First-principles data

crystal; symmetry; case; theory; calculated Eg [eV]; experiment
AlPdHfLi; F-43m; -; vdW-DF-cx; 0.74; -
AuZr2Hf; P4/mmm; -; HISS; 0.00; -
CrWTa4; P4/mmm; -; DFT (r2SCAN); 0.00; -
TiSi2; Cmcm; on the lattice of ZrSi2; hybrid DFT (HSE06); 0.00; unstrained TiSi2 (C49, Cmcm): band gap = 0 eV (metallic, no gap)